DFT-r2SCAN predicts that orthorhombic ZnV₃ (space group No. 65) has a B0 of 123 GPa.

DFT-r2SCAN predicts that pyrochlore Sn₂Gd₂O₇ has a density ρ of 7.67 g/cm³, an energy above the convex hull of competing phases of -91 meV/atom and an atomization energy per atom of 5.93 eV per atom.

r2SCAN with spin-orbit coupling in second variation predicts that hexagonal VS (space group No. 194) has an orbital contribution μL to the moment of the most magnetic atom in r²SCAN of -0.019 Bohr magnetons.

diffusion Monte Carlo on cohesion (with LDA's fixed nodes, against r2SCAN) gives monoclinic Ca₃Li₄Si₂N₆ (space group No. 12) a DMC correction to the cohesive energy of -0.01 eV per atom.

DFT-r2SCAN gives tetragonal Mn₂ScB₂(116) (space group No. 139) a surface energy γ of 2.64 J/m2.

DFT-r2SCAN gives monoclinic TaBiBa₂O₆ (space group No. 12) a B0 of 137 GPa.

DFT-r2SCAN gives As4S4 (space group C2/c) an ε∞ (r2SCAN) of 5.75.

DFT-r2SCAN gives cubic CoTiLiSi (space group No. 216) an elastic shear modulus of 115.6 GPa and an E of 280 GPa.

PBEsol+DMFT at 600 K with a fixed double counting predicts that monoclinic V₃Se₄ (space group No. 12) has a relative DMFT spectral weight of the magnetic ions at the poorer gap edge (taken as 0 for no gap or a gap set by a wide band) of 0.00 %.

AFQMC on the volume (with the RPA's size correction) predicts that monoclinic Al₂TeS₂ (space group No. 9) has a V0 (AFQMC) of 24.65 A^3/atom, a ΔV/V (AFQMC − DFT) of -2.4 % and a bulk modulus K calculated with AFQMC of 31.7 GPa.

DFT-HSE06 predicts that Hg2ZnS3 (space group Cmc21) has a calculated minimum vertical gap between the valence and conduction bands of 1.29 eV and a calculated band gap with SOC of 1.29 eV.

DFT-r2SCAN predicts that Heusler InZrNi₂ (space group No. 225) has a magnetic moment per atom of 0.00 μB/atom.